Simulation summary

r2SCAN predicts that Ag<sub>5</sub>Pd<sub>2</sub>La<sub>4</sub> (space group P2/m, no. 10) has an average partial charge on lanthanum by Bader partitioning of 1.45 e, an average partial charge on palladium by Bader partitioning of -1.12 e and an average partial charge on silver by Bader partitioning of -0.71 e.
r2SCAN predicts that Zn2(HPO3)2·5H2O (space group P-1) has an average partial charge on zinc by Bader partitioning of 1.44 e, an average partial charge on hydrogen by Bader partitioning of 0.43 e, an average partial charge on phosphorus by Bader partitioning of 3.67 e and an average partial charge on oxygen by Bader partitioning of -1.40 e.
r2SCAN gives InAg<sub>8</sub>Cu<sub>2</sub> (space group C2/m, no. 12) an average partial charge on copper by Bader partitioning of 0.11 e, an average partial charge on silver by Bader partitioning of -0.09 e and an average partial charge on indium by Bader partitioning of 0.47 e.
r2SCAN gives AgTiZr<sub>4</sub> (space group P4/mmm, no. 123) an average partial charge on zirconium by Bader partitioning of 0.31 e, an average partial charge on titanium by Bader partitioning of -0.03 e and an average partial charge on silver by Bader partitioning of -1.20 e.
r2SCAN+rVV10 predicts that HfGeBr<sub>6</sub> (space group C2/m, no. 12) has an average partial charge on hafnium by Bader partitioning of 2.30 e, an average partial charge on germanium by Bader partitioning of 1.06 e and an average partial charge on bromine by Bader partitioning of -0.56 e.
r2SCAN+rVV10 gives C<sub>22</sub>H<sub>28</sub>CuN<sub>2</sub>O<sub>10</sub> (space group P-1, no. 2) an average partial charge on nitrogen by Bader partitioning of -1.31 e, an average partial charge on hydrogen by Bader partitioning of 0.06 e, an average partial charge on copper by Bader partitioning of 1.30 e, an average partial charge on carbon by Bader partitioning of 0.53 e and an average partial charge on oxygen by Bader partitioning of -1.20 e.
r2SCAN gives Na<sub>2</sub>UO<sub>9</sub>P<sub>2</sub> (space group Pna2<sub>1</sub>, no. 33) an average partial charge on sodium by Bader partitioning of 0.91 e, an average partial charge on uranium by Bader partitioning of 3.13 e, an average partial charge on phosphorus by Bader partitioning of 3.88 e and an average partial charge on oxygen by Bader partitioning of -1.41 e.
r2SCAN predicts that Sr<sub>3</sub>C<sub>3</sub>H<sub>2</sub> (space group Cmcm, no. 63) has an average partial charge on strontium by Bader partitioning of 1.47 e, an average partial charge on carbon by Bader partitioning of -0.94 e and an average partial charge on hydrogen by Bader partitioning of -0.79 e.
r2SCAN gives TiVCo (space group Cmcm) an average partial charge on titanium by Bader partitioning of 1.21 e, an average partial charge on vanadium by Bader partitioning of 0.16 e and an average partial charge on cobalt by Bader partitioning of -1.37 e.
r2SCAN+rVV10 gives C<sub>18</sub>H<sub>16</sub>O<sub>5</sub>S (space group P-1, no. 2) an average partial charge on carbon by Bader partitioning of 0.19 e, an average partial charge on hydrogen by Bader partitioning of 0.08 e, an average partial charge on oxygen by Bader partitioning of -1.22 e and an average partial charge on sulfur by Bader partitioning of 1.32 e.
r2SCAN gives potassium hexafluorohafnate (space group C2/c, no. 15) an average partial charge on potassium by Bader partitioning of 0.90 e, an average partial charge on hafnium by Bader partitioning of 2.92 e and an average partial charge on fluorine by Bader partitioning of -0.79 e.
r2SCAN predicts that LiGe (space group I4<sub>1</sub>/a, no. 88) has an average partial charge on lithium by Bader partitioning of 0.87 e and an average partial charge on germanium by Bader partitioning of -0.87 e.
r2SCAN gives Li6NBr3 (space group P21/c) an average partial charge on lithium by Bader partitioning of 0.89 e, an average partial charge on nitrogen by Bader partitioning of -2.48 e and an average partial charge on bromine by Bader partitioning of -0.95 e.
r2SCAN predicts that Ti<sub>3</sub>Ag<sub>3</sub>S<sub>8</sub> (space group R-3m, no. 166) has an average partial charge on silver by Bader partitioning of 0.54 e, an average partial charge on titanium by Bader partitioning of 1.87 e and an average partial charge on sulfur by Bader partitioning of -0.90 e.
r2SCAN gives Mg<sub>6</sub>YCa<sub>5</sub> (space group Immm, no. 71) an average partial charge on calcium by Bader partitioning of 1.21 e, an average partial charge on yttrium by Bader partitioning of 0.85 e and an average partial charge on magnesium by Bader partitioning of -1.15 e.
r2SCAN gives Ca3RhAs2 (space group Pnma) an average partial charge on calcium by Bader partitioning of 1.38 e, an average partial charge on rhodium by Bader partitioning of -0.98 e and an average partial charge on arsenic by Bader partitioning of -1.57 e.
r2SCAN gives InIr<sub>2</sub>Y<sub>2</sub> (space group Immm, no. 71) an average partial charge on yttrium by Bader partitioning of 1.70 e, an average partial charge on iridium by Bader partitioning of -1.72 e and an average partial charge on indium by Bader partitioning of 0.04 e.
r2SCAN gives PtOsTi<sub>2</sub>Sb<sub>2</sub> (space group I-42d, no. 122) an average partial charge on titanium by Bader partitioning of 1.48 e, an average partial charge on osmium by Bader partitioning of -1.54 e, an average partial charge on platinum by Bader partitioning of -1.63 e and an average partial charge on antimony by Bader partitioning of 0.11 e.
r2SCAN+rVV10 predicts that Au2SeCl6 (space group C2/c) has an average partial charge on gold by Bader partitioning of 0.35 e, an average partial charge on selenium by Bader partitioning of 1.31 e and an average partial charge on chlorine by Bader partitioning of -0.33 e.
r2SCAN+U gives Co<sub>6</sub>Ba<sub>6</sub>O<sub>16</sub>F (space group Cm, no. 8) an average partial charge on barium by Bader partitioning of 1.62 e, an average partial charge on cobalt by Bader partitioning of 1.59 e, an average partial charge on oxygen by Bader partitioning of -1.15 e and an average partial charge on fluorine by Bader partitioning of -0.86 e.
r2SCAN+rVV10 predicts that La<sub>5</sub>SbTe<sub>5</sub> (space group C2/m, no. 12) has an average partial charge on lanthanum by Bader partitioning of 1.62 e, an average partial charge on antimony by Bader partitioning of -1.71 e and an average partial charge on tellurium by Bader partitioning of -1.28 e.
r2SCAN gives half-Heusler NiMgSb (space group F-43m, no. 216) an average partial charge on magnesium by Bader partitioning of 1.60 e, an average partial charge on nickel by Bader partitioning of -0.90 e and an average partial charge on antimony by Bader partitioning of -0.69 e.
r2SCAN predicts that IrRhRuTa (space group Pmmm, no. 47) has an average partial charge on tantalum by Bader partitioning of 1.61 e, an average partial charge on ruthenium by Bader partitioning of -0.26 e, an average partial charge on rhodium by Bader partitioning of -0.49 e and an average partial charge on iridium by Bader partitioning of -0.87 e.
r2SCAN+rVV10 gives K<sub>3</sub>Te<sub>2</sub>S (space group P-62m, no. 189) an average partial charge on potassium by Bader partitioning of 0.80 e, an average partial charge on tellurium by Bader partitioning of -0.79 e and an average partial charge on sulfur by Bader partitioning of -0.82 e.